## amorphous SiO₂ with a surface OH density of 4.1 nm⁻², band of the C-H stretch of CH bonded to two C and Ru (5 modes per cell) at the reacting site before the step O-H* + O-Ru(C5H5)* → (O)2Ru* + CpH (earlier: RuCp2 binds at O-H and loses Cp as CpH), in-plane cell area of 1.5 nm²
rev-vdW-DF2 results
remark: one small patch, and a learned potential made the glass
average length of the stretching bonds: 1.090 Å